Computed values

We ran OFR2 on InBi3SSeTe4 (space group Cm) and found that its m$_e$* is 0.27 mₑ.

When Ca$_5$MgS$_6$ (space group No. 12) is calculated with SG4 (remark: doubtful), the m$_e$* is 0.42 mₑ.

We ran HISS on a sheet of Sb2STe2 (space group R-3m) (1 layer) and found that its m$_e$* is 0.12 mₑ.

We ran r2SCAN+D3(BJ) on a sheet of MgPSe3 (space group R-3) (3 layers) (remark: doubtful: two programs disagree under rVV10) and found that its m$_e$* is 0.41 mₑ.

We ran r2SCAN+D3(BJ) on a sheet of hafnium(IV) sulfide (HfS$_2$) (space group No. 166) (2 ML) and found that its m$_e$* is 0.44 mₑ.

We ran r2SCAN+D3(BJ) on ordered Mg$_{0.25}$Cd$_{0.5}$Zn$_{0.25}$Se (space group No. 156) and found that its m$_e$* is 0.14 mₑ.

When CdPb$_3$SSe$_3$ (space group No. 8) is calculated with DFT-LDA (remark: doubtful), the m$_e$* is 0.20 mₑ.

We ran GAM on Al3B2As5 (space group Imm2) and found that its m$_e$* is 0.33 mₑ.

We ran rMGGAC on H$_3$LiMg (space group No. 148) and found that its m$_e$* is 0.52 mₑ.

We ran GLLB-SC on chalcopyrite cadmium silicon diarsenide and found that its m$_e$* is 0.07 mₑ.

When Al3GaSe2S2Te2 (space group P1, no. 1) is calculated with GGA-PBEsol, the m$_e$* is 0.35 mₑ.

When Cs$_2$LiSb (space group No. 63) is calculated with r2SCAN meta-GGA, the m$_e$* is 0.22 mₑ.

When a sheet of C$_2$N$_2$H$_5$Cl (space group No. 36) (2 ML) is calculated with HSE06+D3, the m$_e$* is 2.96 mₑ.

We ran mTASK on AgAlHg$_2$Te$_4$ (space group No. 121) and found that its m$_e$* is 0.09 mₑ.

When AlInN$_5$Y$_3$ (space group No. 44) is calculated with r2SCAN meta-GGA, the m$_e$* is 0.36 mₑ.

When ordered Cs$_{0.5}$Rb$_{0.5}$AuO (space group No. 71) is calculated with r2SCAN meta-GGA, the m$_e$* is 0.35 mₑ.

When a sheet of SSeSn (space group No. 15) (1L nanosheet) is calculated with r2SCAN+rVV10 (remark: doubtful), the m$_e$* is 0.34 mₑ.

We ran r2SCAN+rVV10 on ordered SnTe$_{0.125}$S$_{0.875}$ (space group No. 8) and found that its m$_e$* is 0.31 mₑ.

We ran rev-vdW-DF2 on AsS$_4$Sc (space group No. 2) and found that its m$_e$* is 0.80 mₑ.

When AgPt$_2$S$_3$ (space group No. 164) is calculated with TPSS (remark: doubtful), the m$_e$* is 0.15 mₑ.

We ran GGA-PBEsol on Ca$_6$HfS$_3$Se$_5$ (space group No. 42) and found that its m$_e$* is 0.51 mₑ.

When Mg6STe3Se2 (space group C2/m) is calculated with r2SCAN meta-GGA (remark: doubtful), the m$_e$* is 0.28 mₑ.

When HfO$_6$PbSr$_2$ (space group No. 14) is calculated with GGA-PBEsol, the m$_e$* is 0.50 mₑ.

When BiCa$_2$F (space group No. 129) is calculated with HSEsol+SOC, the m$_e$* is 0.22 mₑ.